At the HSE06 level, sillenite-type Bi₁₂SiO₂₀ shows a formation energy of -1.29 eV atom⁻¹.

According to Boltzmann equation in PET-OMat, on a structure that the potential relaxed and DFT didn't, Bi₆NpO₁₂ (bismuth neptunium oxide) in R3̄ (temperature: 300, grain: 50) (remark: without scattering by spins) has an average κ_L at 300 K (MLIP, BTE) of 1.36 W/(m·K), a largest principal value of the lattice thermal conductivity tensor at 300 K (machine learning interatomic potential, phonon BTE) of 1.66 W/(m·K), a κ_L along the lowest-κ direction at 300 K (MLIP, BTE) of 1.21 W/(m·K), a max-to-min anisotropy ratio of the phonon thermal conductivity at 300 K from BTE calculations with a machine-learned force field of 1.37, a directionally averaged lattice thermal conductivity κ_L of the isotopically pure crystal at 300 K from the phonon BTE with an ML potential of 1.36 W/(m·K) and a lattice thermal conductivity κ_a at 300 K (Boltzmann transport, ML potential) of 1.21 W/(m·K).

At the r2SCAN level, InZr₂Se₄ (indium zirconium selenide) in P2/m shows a volume of 28.6 A^3/atom.

At the r2SCAN level, YRh₂B₂C in I4/mmm shows a spin polarization of the current (negative for minority spin) of 0.00 %, a minimum plasma frequency over all directions of 4.33 eV, a largest plasma energy ħω_p along any direction of 4.78 eV, a resistivity–MFP product of 13.6 10⁻¹⁶ Ω m², a ρ_0λ along the optimal transport axis of 13.0 10⁻¹⁶ Ω m² and a ρλ along the worst axis of 15.2 10⁻¹⁶ Ω m².

According to r2SCAN, Zn2TiON2 in Cmc21 has a compression modulus of 164 GPa.

According to r2SCAN, the (122̄) surface of Mn-Fe-Ga compound MnFe₄Ga in P1̄ has a surface formation energy of 2.04 J/m².

According to r2SCAN, the (103) surface of Re-Ni compound Re₃Ni₄ in I4/mmm (no spin) has a surface formation energy of 2.90 J/m².

According to r²SCANh, Bi(N3)3 in P-1 (remark: without LO-TO splitting) has a highest phonon wavenumber at q = 0 (without LO–TO splitting) of 2242 cm-1.

According to r²SCAN+rVV10, HfSiTe in P4/nmm has a formation energy of -0.81 eV atom⁻¹.

At the HSE06 level, Cd2GeSiP4 in I-4 shows a lattice contribution to the a-axis thermal conductivity at 300 K (HSE06 + BTE) of 14.51 W/(m·K), a b-axis lattice thermal conductivity at 300 K (HSE06, phonon BTE) of 14.51 W/(m·K), a κ_L,c (300 K, BTE, HSE06) of 13.52 W/(m·K), a phonon mean free path at which the normalized cumulative κ_L reaches 0.5 (BTE with HSE06, T = 300 K) of 539.5 nm, a Tr(κ_L)/3 of the isotope-pure crystal at 300 K from the phonon Boltzmann equation with HSE06 of 14.52 W/(m·K) and a four-phonon scattering fraction for heat-carrying phonons at 300 K (BTE, HSE06) of 9.0 %.

According to r²SCAN+rVV10, pyrite-type CdS₂ in Pa3̄ has a compression modulus of 71 GPa.

At the r2SCAN level, the (101̄1) surface of W₅N₆ (tungsten nitride) in P6₃/mcm shows a surface formation energy of 2.07 J/m².

At the r2SCAN level, the (112) surface of eta-Mn3N2 in I4/mmm shows a surface formation energy of 1.54 J/m².

According to r2SCAN, the Sr-La-Pb compound SrLaPb₆ in P4/mmm has a volume of 30.7 A^3/atom.

According to r2SCAN, Y₃BiS₆ (yttrium bismuth sulfide) in P2₁/m has a magnetic moment of 0.00 Bohr magnetons per atom.

At the r2SCAN level, Co₂FeO₄ (cobalt iron oxide) in Imma shows a highest magnetic moment on any atom of 3.85 μB, a μ_0M_s of 0.34 T and an energy of the lowest non-ferromagnetic order relative to the ferromagnetic state of -129 meV per magnetic atom. When Co2FeO4 (spinel, Fd-3m) is measured, the saturation moment per atom is 0.14 μB (0 K).

According to r²SCAN+rVV10, the (105) surface of Cs-Cd-In compound CsCdIn₃ in I4mm has a surface formation energy of 0.58 J/m².

At the r²SCAN+rVV10 level, InSiTe₃ in P3̄1m shows a formation energy of -0.30 eV atom⁻¹.

At the r2SCAN level, V₂Ru₂Ge (vanadium ruthenium germanide) in I4/mmm shows a ρ(300 K) of 34.0 micro-ohm cm.

At the r2SCAN level, the Mg-Pd-In compound Mg₂PdIn in F4̄3m shows a spin polarization of the current (negative for minority spin) of 0.00 %, a minimum plasma frequency over all directions of 6.95 eV, a largest plasma energy ħω_p along any direction of 6.95 eV, a resistivity–MFP product of 12.4 10⁻¹⁶ Ω m², a ρ_0λ along the optimal transport axis of 12.4 10⁻¹⁶ Ω m² and a ρλ along the worst axis of 12.4 10⁻¹⁶ Ω m².

According to r2SCAN, the (112) surface of Li-Ti-Ga compound LiTiGa₆ in P4/mmm has a surface formation energy of 0.60 J/m².

At the HSE06 level, Ba₅Nb₂O₉(O₂) in C2/c shows a computed VBM–CBM gap of 4.23 eV.

According to r²SCANh, AgCdAlTe₃ (silver cadmium aluminum telluride) in C222 (remark: without LO-TO splitting) has a highest phonon wavenumber at q = 0 (without LO–TO splitting) of 323 cm-1.

According to r²SCAN+U, Pb2V3O9 in Cc has a lowest zone-center optical phonon frequency of 2 cm-1.